Calculations on GeAsP [P21, no. 4] (T/K = 600) with r2SCAN+rVV10 yield a lattice thermal conductivity of 6.9 W/m-K, a lattice thermal conductivity without isotope scattering of 7.0 W/m-K, a polycrystalline lattice thermal conductivity (100 nm grain size) of 3.5 W/m-K, a thermal diffusivity of the lattice of 3.8 mm²/s, an isochoric volumetric heat capacity of 1.79 MJ/(m³ K) and an anharmonic phonon linewidth as a percentage of phonon frequency (weighted by heat capacity) of 1.3.
Calculations on TlCuHfSe3 [Cmcm, no. 63] (T/K = 300) with r²SCAN yield a frequency at 50% cumulative lattice thermal conductivity of 55 1/cm and a frequency at 90% cumulative lattice thermal conductivity of 128 1/cm.
With r2SCAN+SOC, we obtain for free holes in gallium(II) sulfide (GaS) [R-3m, no. 166] a thermopower at 600 K for a doping level of 1e+18 cm⁻³ of 576 μV K⁻¹, a thermopower at 600 K for a doping level of 1e+19 cm⁻³ of 378 μV K⁻¹, a thermopower at 600 K for a doping level of 1e+20 cm⁻³ of 188 μV K⁻¹ and a thermopower at 600 K for a doping level of 1e+21 cm⁻³ of 52 μV K⁻¹.
Calculations on free holes in MgHg2Te3 [Cc, no. 9] with r2SCAN+SOC (remark: The undoped crystal's own electrons and holes change the coefficient by 10 μV/K or more up to 10¹⁸ per cm³ at 600 K and up to 10¹⁹ at 900 K, and the second set's often at heavier doping and lower temperature too. Those values, of which some even have their sign reversed, hang on the gap, and on giving electrons and holes the same relaxation time. r2SCAN usually makes a gap too narrow. HSE06 gives these bands a gap of 0.77 eV) yield a maximum PF/τ at 300 K of 5.7 ×10¹⁰ W/(m K² s), a maximum PF/τ at 600 K of 16 ×10¹⁰ W/(m K² s) and a maximum PF/τ at 900 K of 28 ×10¹⁰ W/(m K² s).
Calculations on NpH3CPO5 [P-1, no. 2] with r2SCAN+rVV10 and HSE06 yield a frequency of the strongest IR mode of 1083 1/cm, an infrared intensity I_IR of the strongest IR-active phonon of 1780 km/mol, a total infrared absorption intensity of 5903 km/mol and an ω_LO,max of 3143 1/cm.
Calculations on Ca3Ga5 [Cmcm] with r²SCAN yield an electron-phonon resistivity at 300 K of 34.0 μΩ-cm.
Calculations on L12 MnPt3 [Pm-3m] with r²SCAN yield an average linear thermal expansivity at T = 300 K of 9.9 ppm/°C, a mean coefficient of linear thermal expansion from 300 to 1000 K of 10.4 ppm/°C, a direction-averaged linear thermal expansivity at 300 K from a full quasi-harmonic calculation of 10.6 ppm/°C, an electronic thermal expansion coefficient α_el of 0.2 ppm/°C, an average Gruneisen parameter at 300 K of 2.45 and a (∂P/∂T)_V at 300 K of 6.6 MPa/K.
Calculations on SrAg2O4 [I41/a, no. 88] with r²SCAN yield an average on-site IFC (Ag) of 389 N/m, an average on-site IFC (Sr) of 106 N/m and an average on-site IFC (O) of 189 N/m.
With r²SCAN, we obtain for double perovskite Sr2CaMoO6 a low-frequency dielectric constant of 22.7.
With HSE06+SOC, we obtain for mobile electrons in Zr2FePdBi2 [I-42d, no. 122] a maximum PF/τ at 300 K of 6.5 ×10¹⁰ W/(m K² s), a maximum PF/τ at 600 K of 25 ×10¹⁰ W/(m K² s) and a maximum PF/τ at 900 K of 46 ×10¹⁰ W/(m K² s).
Calculations on YAl3O6 [C2/c, no. 15] (T/K = 600) with r²SCAN yield a cubic-to-harmonic force ratio in percent at classical thermal displacements of 18, a percentage contribution of four-phonon processes to the scattering of heat-carrying phonons of 7 and a percentage contribution of tunneling to thermal conductivity of 23.
Calculations on electrons in C10H6CaN4O4 [I41/amd] with HSE06+SOC yield a thermopower at 300 K for a doping level of 1e+18 cm⁻³ of -702 μV K⁻¹, a thermopower at 300 K for a doping level of 1e+19 cm⁻³ of -504 μV K⁻¹, a thermopower at 300 K for a doping level of 1e+20 cm⁻³ of -305 μV K⁻¹ and a thermopower at 300 K for a doping level of 1e+21 cm⁻³ of -109 μV K⁻¹.
With r2SCAN+U, we obtain for BaMoF6 [R-3] (remark: has imaginary modes; without LO-TO splitting) a highest phonon wavenumber at q = 0 (without LO–TO splitting) of 601 1/cm.
Calculations on mobile electrons in ZrTi2Ni9 [R-3m, no. 166] with r2SCAN+SOC (remark: The undoped crystal's own electrons and holes change the coefficient by 10 μV/K or more up to 10²¹ per cm³ at 300 K, up to 10²¹ at 600 K and up to 10²¹ at 900 K, and the second set's often at heavier doping and lower temperature too. Those values, of which some even have their sign reversed, hang on the overlap, and on giving electrons and holes the same relaxation time. HSE06 gives these bands no gap) yield a maximum PF/τ at 300 K of 1.9 ×10¹⁰ W/(m K² s), a maximum PF/τ at 600 K of 1.3 ×10¹⁰ W/(m K² s) and a maximum PF/τ at 900 K of 0.00041 ×10¹⁰ W/(m K² s).
With r2SCAN+rVV10, we obtain for sanguite (potassium copper trichloride) [P21/c, no. 14] (T/K = 300) a cubic-to-harmonic force ratio in percent at classical thermal displacements of 24, a percentage contribution of four-phonon processes to the scattering of heat-carrying phonons of 18 and a percentage contribution of tunneling to thermal conductivity of 37.
Calculations on electrons in MgBeS2 [I-42d] with r2SCAN+SOC yield a thermopower at 900 K for a doping level of 1e+18 cm⁻³ of -527 μV K⁻¹, a thermopower at 900 K for a doping level of 1e+19 cm⁻³ of -331 μV K⁻¹ and a thermopower at 900 K for a doping level of 1e+20 cm⁻³ of -155 μV K⁻¹.